Computed values

crystal; case; functional; remark; result
low-density a-InGaZnO4 (ρ = 5.24 g/cm³); "Zn atom (bonded to 4 O; 3.79 Å from the defect) at an O vacancy holding one H (charge +1; as H on metal; the missing O was bonded to 1 In, 2 Ga and 1 Zn; nearest metals Ga at 2.0 Å, Ga at 2.0 Å, Zn at 2.1 Å, In at 2.4 Å and Zn at 3.7 Å)"; r2SCAN; "not checked against measurements; a learned potential made the glass; the structure isn't a minimum in HSE06; without the cell's charged background, about 0.2 eV higher per unit of positive charge; with the core hole its sign may differ"; "initial-state Zn 1s binding-energy shift (relative to its element's mean in the defect-free film) 0.12 eV; initial-state Zn 1s binding-energy shift (relative to the same atom without the defect) 0.50 eV"
model SiOCH: methylated a-SiO2, 2.8 Si-CH3 nm⁻², 1.4 OH nm⁻²; "reaction C4H10O3P* + H* → BuPO3H2 at a full inhibitor layer of butylphosphonic acid (bound by BuPO3H2 + OH* → PC4H10O3* + H2O; 0.7 per nm²), 1.45 nm² cell"; HSE06-D3(BJ)//r2SCAN+rVV10; "r2SCAN+rVV10 missed its lab check on layers' densities and losses; a lower path may exist; one patch of a glass that a learned potential made; the products lie above the transition state; the saddle may be that of another motion; the slab may have a lower form"; activation barrier 1.35 eV